[PBEsol on r2SCAN geometries] ruthenium monosilicide (RuSi) [#221], tungsten impurity atoms dissolved, rich limits set by the pure elements or spontaneous vacancies, ignoring other compounds (remark: the same calculation in r2SCAN missed its lab check; may not be converged with the cell's size; this route is in doubt): equilibrium activation energy for diffusion by the Ru vacancy mechanism, relative to its most stable site (Ru-rich limit) = 5.27 eV, equilibrium activation energy for diffusion by the Si vacancy mechanism, relative to its most stable site (Ru-rich limit) = 4.63 eV, equilibrium activation energy for diffusion by the Ru vacancy mechanism, relative to its most stable site (Si-rich limit) = 4.35 eV, equilibrium activation energy for diffusion by the Si vacancy mechanism, relative to its most stable site (Si-rich limit) = 7.39 eV